Q: What does PBEsol give for WAs2 (space group I4/mmm)?
A: The formation enthalpy is 0.19 eV/atom.

Q: What does r²SCAN give for Mg₂CdWSe₆ (space group Imm2)?
A: The D_calc is 4.412 g cm⁻³, the mean nearest-neighbour (NN) spacing is 2.465 Å, the unit cell dimension a is 7.806 Å, the length of lattice vector b is 8.083 Å, the unit-cell parameter c is 9.767 Å and the first-shell ⟨d⟩ at the Se site is 2.658 Å.

Q: What does PBE give for BaSrHf₂O₆ (space group P4/mmm)?
A: The computed energy gap is 3.73 eV.

Q: What does GFN1-xTB (tight binding) give for Si5C3Ge2 (space group R3m) (+1% biaxial strain in the (0001) plane) (remark: doubtful: it relaxed to a cell whose proportions differ from the given one's by over 8%)?
A: The atomic volume is 15.5 Å³/atom.

Task: estimate the PBE result for NaLi₃H₈N₄ (space group C2) (external pressure of 1.5 GPa).
Answer: effective mass of electrons 0.53 m_0

Task: estimate the PBE result for Co₂PtNiSi₄ (space group Pm) (+2% equibiaxial strain in (010), other strain components zero).
Answer: near-Fermi-level density of states (DOS, window half-width ≈ 0.2 eV) 0.332 states/eV per atom

Q: What does PW91 give for InAl (space group R-3m)?
A: The atomic volume is 22.3 Å³/atom.

Task: estimate the r²SCAN result for Nb4AsP3 (space group P1) (remark: doubtful: it includes the strain energy of another functional's geometry).
Answer: energy relative to the C2 ordering -3.206 meV atom⁻¹